Simulation summary

GaBr2I [#12], external pressure of 4 GPa by r2SCAN+D3(BJ) => volume 30.1 Å³/atom
ordered Ga0.75Al0.25N [#160], uniaxial strain ∥ [11-20]: +1.6%, transverse dimensions constant by PET-OMat-S (machine-learned potential) => energy relative to the unstrained cell 3.184 meV/atom, uniaxial stress, positive in tension 5.442 GPa
CoMnO3 [R3] by SOGGA => formation energy -1.40 eV/atom
LiZn2GaS4 [I-42m], at 15 GPa by r²SCAN => volume 16.7 Å³/atom